Simulation summary

A15 Ta$_{3}$Sb, H$_\text{i}$ by DFT (r2SCAN) → H binding energy (one added atom) 0.11 eV, volume change on inserting one H atom 2.3 Å^3, change in total magnetic moment of the cell on adding one H atom 0.00 Bohr magnetons
W31N48 in Amm2, interstitial H by DFT (r2SCAN) → H binding energy (one added atom) 1.04 eV, volume change on inserting one H atom 0.9 Å^3, change in total magnetic moment of the cell on adding one H atom -0.68 Bohr magnetons
GaAl$_{2}$P$_{3}$ in No. 36, H$_\text{i}$ by DFT (r2SCAN) → H binding energy (one added atom) -1.96 eV, volume change on inserting one H atom 10.6 Å^3, change in total magnetic moment of the cell on adding one H atom 1 Bohr magnetons
NaTa$_{7}$Sn$_{2}$C$_{6}$ in No. 160, H$_\text{i}$ by DFT (r2SCAN) → H binding energy (one added atom) -0.86 eV, volume change on inserting one H atom 3.9 Å^3, change in total magnetic moment of the cell on adding one H atom 0.00 Bohr magnetons
Mg$_{6}$HgIn in No. 187, H$_\text{i}$ by DFT (r2SCAN) → H binding energy (one added atom) -0.11 eV, volume change on inserting one H atom -0.8 Å^3, change in total magnetic moment of the cell on adding one H atom 0.00 Bohr magnetons
rock-salt MnO, H$_\text{i}$ by r2SCAN+U → H binding energy (one added atom) -2.07 eV, volume change on inserting one H atom 8.9 Å^3, change in total magnetic moment of the cell on adding one H atom 1 Bohr magnetons
HfSiAs in No. 129, H$_\text{i}$ by DFT (r2SCAN) → H binding energy (one added atom) -0.39 eV, volume change on inserting one H atom 3.2 Å^3, change in total magnetic moment of the cell on adding one H atom 0.00 Bohr magnetons
NiPt3Si4 in Pmn21, interstitial H by DFT (r2SCAN) (remark: in a cell of 16 atoms) → H binding energy (one added atom) -1.19 eV, volume change on inserting one H atom 5.6 Å^3
SmPtAl in No. 62, H$_\text{i}$ by DFT (r2SCAN) (remark: 4f moments left out) → H binding energy (one added atom) 0.16 eV, volume change on inserting one H atom 3.2 Å^3, change in total magnetic moment of the cell on adding one H atom 0.00 Bohr magnetons
Fe$_{3}$RuPd$_{12}$ in No. 123, H$_\text{i}$ by DFT (r2SCAN) → H binding energy (one added atom) -0.15 eV, volume change on inserting one H atom 3.1 Å^3, change in total magnetic moment of the cell on adding one H atom 0.05 Bohr magnetons, net magnetic moment reduction caused by one added H atom -0.05 Bohr magnetons
Mn$_{11}$Ge$_{8}$ in No. 62, H$_\text{i}$ by DFT (r2SCAN) → H binding energy (one added atom) 0.15 eV, volume change on inserting one H atom 2.6 Å^3, change in total magnetic moment of the cell on adding one H atom -0.01 Bohr magnetons, net magnetic moment reduction caused by one added H atom 0.01 Bohr magnetons
Y$_{6}$Ni$_{23}$ in No. 225, H$_\text{i}$ by DFT (r2SCAN) → H binding energy (one added atom) 1.15 eV, volume change on inserting one H atom -2.3 Å^3, change in total magnetic moment of the cell on adding one H atom -0.99 Bohr magnetons